With r²SCAN-D4/SMD//B3LYP-D4, we obtain for the aqueous cleavage of the Ge-O bond of GeCl(OH)2-OGeH3 (a cluster model of GeO2) by H2O2 (keeping its O-O bond) (3 further explicit waters, etchant at 1 mol/L, associative path) (remark: this method missed its lab check) a ΔG$_{PC}$ relative to isolated reactants (T = 25 °C) of 30.5 kJ mol⁻¹.